First-principles data

wolframite-type scandium tantalate by r²SCAN (remark: without LO-TO splitting) → top optical phonon 831 cm⁻¹
cubic Li2CdSn (No. 225) by GGA-PBE (remark: without LO-TO splitting) → top optical phonon 339 cm⁻¹
monoclinic Hf3Ti2CrN6 (No. 6) by PET-OMat-S (machine-learned potential) (remark: without LO-TO splitting) → top optical phonon 586 cm⁻¹
trigonal TiVNbN3 (No. 156) by PET-OMat-S (machine-learned potential) (remark: without LO-TO splitting) → top optical phonon 568 cm⁻¹
monoclinic La5N4Sb (No. 12) by PET-MAD-S 1.6 (machine-learned potential) (remark: without LO-TO splitting) → top optical phonon 464 cm⁻¹
HgSnS2 (P4/mmm) by GGA-PBEsol (remark: without LO-TO splitting) → top optical phonon 207 cm⁻¹
WS2, sheet, +3.2% uniaxial strain in its plane, at right angles to a shortest lattice vector by Stillinger-Weber (force field) (remark: without LO-TO splitting) → top optical phonon 486 cm⁻¹
zinc blende cadmium selenide (No. 216) by PET-OMat-S (machine-learned potential) (remark: without LO-TO splitting) → top optical phonon 155 cm⁻¹ [experiment: zone-centre TO phonon = 169 cm⁻¹ (zincblende, 300 K)]
Ba8P4OH2 (I4/mmm) by MACE-MPA-0 (machine-learned potential) (remark: without LO-TO splitting) → top optical phonon 999 cm⁻¹
tetragonal Ba2SnTiO6 (No. 123), +4.5% biaxial strain parallel to (001) by PET-OMat-S (machine-learned potential) (remark: without LO-TO splitting) → top optical phonon 719 cm⁻¹
Hg2Ge2N3Cl3 (R3) by PET-OMAD-S (machine-learned potential) (remark: without LO-TO splitting) → top optical phonon 721 cm⁻¹
rhombohedral Y5N3P2 (No. 166) by PET-OMat-S (machine-learned potential) (remark: without LO-TO splitting) → top optical phonon 470 cm⁻¹